First-principles data

Within rMS-RPBEl, the Ag₃Au(110) surface (space group Cmcm, No. 63) (9.9 Å film) is found to have a N(E) within ~0.2 eV of EF of 0.247 states/eV per atom.

Pt substituting for Au (site 1 of 3) in Sr2Au4InSi3 (space group P-4m2) (25% Pt) was studied in PBEsol, where its N(E) within ~0.4 eV of EF equals 0.416 states/eV per atom.

Neutral Cd on the Zn site (site 2 of 2) in Zn₂SnCdO₄ (space group Pm, No. 6) (32-atom cell, from the pure elements) was studied in r²SCAN+D3(BJ) (remark: doubtful: a label or description may not fit the structure that was computed), where its energy of formation equals 0.98 eV.

Within MS-PBEl, the AlCoTi(001) surface (space group Cmcm, No. 63) (10.0 Å film) is found to have a N(E) within ~0.2 eV of EF of 0.815 states/eV per atom.

Within r²SCAN, a (101̄0) thin film of SnAgY (about 8 Å thick) is found to have a N(E) within ~0.2 eV of EF of 0.524 states/eV per atom.

Within HSE06, a neutral Cd vacancy (site 3 of 5) in Zn₃Cd₅S₇Se (space group P3m1, No. 156) (48-atom cell) is found to have a calculated largest spacing between adjacent energy levels near the Fermi level of 1.539 eV and a calculated highest occupied to lowest unoccupied eigenvalue gap of 0.000 eV.

Within HISS, the RhMnZr₂(110) surface (space group P4/mmm, No. 123) (9.0 Å film) (remark: doubtful) is found to have a N(E) within ~0.2 eV of EF of 0.513 states/eV per atom.

Within r²SCAN+D3(BJ), an isolated sheet of ThSe₂Cl₂ (space group C2/m, No. 12) (3 layers) is found to have an orientationally averaged effective hole mass (harmonic average) of 2.940 mₑ.

A neutral Au vacancy (site 2 of 3) in AgAu₅ (space group P4/mmm, No. 123) (24-atom cell, Ag-rich) was studied in LDA (remark: doubtful: it includes the strain energy of another functional's geometry), where its energy of formation equals 1.00 eV.

Within TASK, KCsAs₃ (space group Fmmm, No. 69) is found to have an effective mass of electrons of 1.53 mₑ.

MgNb2Ir3 (space group P4/mmm) was studied in PBEsol, where its V/N equals 15.4 A^3/atom.

Within LDA, neutral Ge on the Si site (site 2 of 4) in Ge₅Si₇ (space group P4̄m2, No. 115) (48-atom cell, Ge-rich) (remark: doubtful: it includes the strain energy of another functional's geometry) is found to have an energy of formation of 0.00 eV.

silicon carbide (SiC) (space group P4₂/mnm, No. 136) was studied in N12, where its orientationally averaged effective hole mass (harmonic average) equals 0.575 mₑ, its G_Hill equals 153.0 GPa, its aggregate Young's modulus Y (VRH) equals 372.2 GPa, its stiffness matrix element C11 equals 385.7 GPa, its stiffness matrix element C12 equals 135.8 GPa and its stiffness matrix element C13 equals 97.72 GPa. As measured, SiC (6H, P63mc) has a hole mass of 1 m_e (p-type, Hall measurements). As measured, SiC (hexagonal (α), P63mc) has a shear modulus of 168.3 GPa (293 K). As measured, SiC (α, P63mc) has a Young's modulus of 400 GPa (ceramic, sintered).

Pt₂ScSi (space group Cmcm, No. 63) was studied in PET-OMAD-S (machine-learned potential), where its G_Hill equals 79.25 GPa, its aggregate Young's modulus Y (VRH) equals 207.3 GPa, its VRH Poisson's ratio equals 0.308, its speed of sound (longitudinal, polycrystalline) equals 4.817 km/s, its transverse elastic wave velocity in the polycrystal equals 2.536 km/s and its ΘD (elastic) equals 337.8 K.

Within PET-OMat-S (machine-learned potential), a Mn-for-Ni substitution in nickel trialuminide (NiAl₃) (space group Pnma, No. 62) (1 in 8) is found to have a substitution energy of 0.80 eV.

A Se-for-As substitution (next to 1 As and 5 In) in ordered In₀.₅Ga₀.₅As (space group Amm2, No. 38) (1 in 24) was studied in optB88-vdW (remark: doubtful: it includes the strain energy of another functional's geometry), where its substitution energy equals -0.67 eV.

A Li-for-Pd substitution in Zn₂Pd₃Hf₃ (space group P6₃/mcm, No. 193) (1 in 12) was studied in HSE06, where its N(E) within ~0.4 eV of EF equals 0.495 states/eV per atom.

Within vdW-DF2, the Hg₂CdSSe₂(100) surface (space group Cmc2₁, No. 36) (12.8 Å film) (remark: doubtful: it includes the strain energy of another functional's geometry) is found to have a surface energy of 0.19 J/m^2.

The (100) surface of Ba4Bi2O (space group I4mm) (13.0 Å film) was studied in PBEsol+D3(BJ) (remark: doubtful: it includes the strain energy of another functional's geometry), where its surface energy equals 0.92 J/m^2.

Within HLE16, Na₄Rb₂AsP (space group Pmm2, No. 25) is found to have an effective mass of electrons of 0.23 mₑ.

the Ni₃Fe₂Mn(010) surface (space group Amm2, No. 38) (6.9 Å film) was studied in HISS, where its net magnetic moment μ equals 2.13 μ_B/atom.

Neutral Zr on the Mg site in SnZr₂Mg (space group I4/mmm, No. 139) (36-atom cell, from the pure elements) was studied in r²SCAN, where its energy of formation equals -0.08 eV.

CuBaSe₂ (space group P4/nmm, No. 129) was studied in PBEsol (remark: without LO-TO splitting), where its highest Γ-point phonon frequency equals 223 cm-1.

Within PBEsol, a Mg-for-Ca substitution in Au₄YCa₃ (space group Im3̄m, No. 229) (1 in 12) is found to have a substitution energy of 0.54 eV.